crystal & symmetry & system & functional & phonon frequency below which 50% of the heat is carried [cm-1] & phonon frequency below which 90% of the heat is carried [cm-1] \\
\hline
GaNd3NiS7 & P6_3, no. 173 & 300 K & r2SCAN & 36 & 88 \\
CrNdOS2 & C2/m, no. 12 & 300 K & r2SCAN & 65 & 208 \\
BiInNi2Zr2 & I-42d, no. 122 & 600 K & r2SCAN & 63 & 131 \\
NiSe3Si & C2/m, no. 12 & 300 K & r2SCAN+rVV10 & 66 & 130 \\
NSbSr2Zn & P2_1/m, no. 11 & 300 K & r2SCAN+rVV10 & 50 & 103 \\
CaNiO7P2 & P-1, no. 2 & 300 K & r2SCAN+U & 76 & 275 \\
sphene (CaO5SiTi) & C2/c, no. 15 & 300 K & r2SCAN & 127 & 435 \\
Cu2ZnSiSe2S2 & Fmm2 & at 600 K & r2SCAN & 36 & 65 \\
ClNU & P4/nmm, no. 129 & 600 K & r2SCAN & 91 & 456 \\
N3WY & C2/c, no. 15 & 600 K & r2SCAN & 54 & 164 \\
MgO5Se2 & Pbcn, no. 60 & 600 K & r2SCAN & 52 & 244 \\
CsVI3 & P63/mmc & at 300 K & r2SCAN+U+rVV10 & 31 & 100 \\